Simulation summary

adsorbed MoI$_{4}$ on tetragonal MoSi$_{2}$(112) (Si termination, 8.1 Cl/nm² preadsorbed), periodic surface cell of 1.24 square nanometres / rev-vdW-DF2 (remark: the surface itself rearranges; it may split as it lands; the layer has a lower arrangement that the search missed; may include a further rebuilding of the surface) / adsorbate Mo–I bond length: 2.57 Å